DFT results

ωB97M-V/SMD//B3LYP-D4 gives the third transition state in the aqueous cleavage of the Si-Si bond of Si(AsH2)(SiH3)(OH)-SiH3 (a cluster model of silicon with arsenic) by OH⁻ (3 further explicit waters, etchant at 1 mol/L, associative path; at this point: H transfer) an intrinsic atomic orbital charge on the central Si of 1.16 e and an intrinsic atomic orbital charge on the leaving Si of -0.06 e.
HSE06-D3//r²SCAN+rVV10 predicts that iPrOH adsorbed on Si(100)-(2×1), with one OH and one H on each dimer, and every OH on the same side of the row (coverage 0.85 per nm², intact) (remark: not checked against measurements) has an adsorption energy (negative if bound) of -0.85 eV.
DFT (LDA) predicts that antipolar Pbca-ZrO2 with 3.12% of the host cations replaced by magnesium and 1.56% of the oxygen sites left vacant to compensate (lattice-matched to the polar phase's (111) plane under +2% biaxial strain, own minimum-energy orientation, cation disorder from a single Zr31MgO63 SQS) (remark: not checked against measurements) has an energy relative to the polar Pca21 film of 1.4 meV per formula unit.
PW6B95-D3(BJ)//ωB97X-D3(BJ) gives the gas-phase protolysis Mo(CH2CHCH2)Cp(CO)2 + HCOOH → Mo(CH2CHCH2)(HCOO)(CO)2 + CpH (remark: the same calculation in ωB97M-V missed its lab check on activation energies; part of the path wasn't followed, so the barrier may be higher) an activation enthalpy at 298 K (from separated reactants, singlet path) of 149.5 kJ/mol.